DFT results

Formula & Space group & Case & Theory & Remark & Result \\
\hline
MgZr$_{6}$Sn & P$\bar{6}$m2 & neutral vacancy on the Zr sublattice ($\mathrm{V_{Zr}}$) (site 2 of 2), 24 atoms/cell & HSE06 & - & D(E) averaged from about 0.4 eV below to about 0.4 eV above E$_{F}$ 0.679 states/eV per atom \\
Cd2HgZnS4 & P1 & neutral Cd vacancy (site 2 of 2), 32-atom cell, from the pure elements & r2SCAN & - & ΔE$_{f}$ 4.3 eV \\
AgCNS & Pnnm & Cd substituting for Ag ($\mathrm{Cd_{Ag}}$), 1 out of 8 & PBEsol & doubtful: the moment doesn't fit the electron count, so bands are partly filled on this k-mesh & net spin magnetisation per cell 0.776 Bohr magnetons; highest spin moment of any atom 0.136 Bohr magnetons \\
Ti6CoCu5 & C2/m & (001) surface, 6.3 Å film & r2SCAN & doubtful & work function 4.1 eV \\